optB88-vdW predicts that tetragonal NbPd2Ti in P4/mmm has a formation energy from the elements of -0.42 eV per atom.

PET-OMAD-S (machine-learned potential) predicts that tetragonal CHf2N2Ta in I4/mmm has a formation energy from the elements of -1.52 eV per atom.

r²SCAN+SOC gives trigonal ordered Ba0.5Sr0.5CuAs in P-3m1 a formation energy from the elements of -0.93 eV per atom.

DFT-PBEsol predicts that TiCuAg in I4mm has a formation energy from the elements of -0.02 eV per atom.

BEEF-vdW predicts that rhombohedral Ag2BaMg in R-3m has a formation energy from the elements of -0.27 eV per atom.

DFT-PBEsol predicts that orthorhombic AsB4PSb2 in Amm2 has a formation energy from the elements of 0.17 eV per atom.

AM05 gives cubic AuNbTi2 in Fm-3m a formation energy from the elements of -0.25 eV per atom.

hybrid DFT (HSE06) predicts that tetragonal Al2InNi3 in P4/mmm has a formation energy from the elements of -0.55 eV per atom.

DFT-PBEsol predicts that rhombohedral ordered Mg0.5Hg0.5S0.25Te0.75 in R3m has a formation energy from the elements of -0.49 eV per atom.

r²SCAN+D3(BJ)-ATM predicts that orthorhombic Li6Po2Te in Immm (remark: doubtful: it includes the strain energy of another functional's geometry) has a formation energy from the elements of -1.07 eV per atom.

DFT-PBEsol predicts that Al3B4N7 in R3m has a formation energy from the elements of -1.07 eV per atom.

DFT (r2SCAN) gives tetragonal Sc2TiZn in P4/mmm a formation energy from the elements of -0.14 eV per atom.

MS2 gives orthorhombic Ir5Ta3 in Amm2 (remark: doubtful: it includes the strain energy of another functional's geometry) a formation energy from the elements of -0.58 eV per atom.

DFT-PBEsol gives tetragonal AuNiSn in I4/mmm a formation energy from the elements of -0.15 eV per atom.

PET-OMat-S (machine-learned potential) gives tetragonal Na2PSe4Tl in I-42m a formation energy from the elements of -0.60 eV per atom.

DFT (r2SCAN) predicts that KAlSe2 in R-3m has a formation energy from the elements of -1.19 eV per atom.

hybrid DFT (HSE06) gives tetragonal AgBaGaMg2 in I4mm a formation energy from the elements of -0.27 eV per atom.

DFT-PBEsol gives orthorhombic C2HfNb2 in Immm a formation energy from the elements of -0.72 eV per atom.

DFT (LDA) predicts that tetragonal NiPt2Ti in I-4m2 has a formation energy from the elements of -0.75 eV per atom.

RPA@r²SCAN gives HfTe in P-6m2 a formation energy from the elements of -0.76 eV per atom.

DFT (r2SCAN) gives monoclinic ordered PbTe0.6S0.2Se0.2 in Cm a formation energy from the elements of -0.56 eV per atom.

SCAN+rVV10 predicts that tetragonal In2Ni3W in P4/mmm has a formation energy from the elements of 0.03 eV per atom.

SevenNet-l3i5 (machine-learned potential) gives rhombohedral Ga2GdIr6Y3 in R3m a formation energy from the elements of -0.84 eV per atom.

Measurements on Nb2C (α, orthorhombic) find a formation enthalpy of -191.5 kJ/mol. MACE-MPA-0 (machine-learned potential) predicts that β-niobium subcarbide has a formation energy from the elements of -0.51 eV per atom.